Crystal; System; Functional; Magnetization integrated over the atomic spheres of the Mo at 134.95 fs [μ_B]; Magnetization integrated over the atomic spheres of the Mo at 176.72 fs [μ_B]; Magnetization integrated over the atomic spheres of the Mo at 229.45 fs [μ_B]
clean Mo(110) + 10.7 H/nm²; recoil ejection of Mo from the surface, outward kick perpendicular to the surface on the Mo atom (10 Mo-Mo plus 3 Mo-H surface bonds, 1.06 Å below the top atom), 0.84 nm² supercell at 0 K, one trajectory after 8.651 eV recoil; r2SCAN molecular dynamics; 4.44; 4.51; 4.55